Compound; Symmetry; System; Method; Remark; Surface energy [J m-2]
AlAs3In2 (100) surface; C2; film thickness 6.3 Å; SOGGA; doubtful: it includes the strain energy of another functional's geometry; 0.71
Ga4ScTi2 (101) surface; I4/mmm; film thickness 4.2 Å; r²SCAN; -; 1.54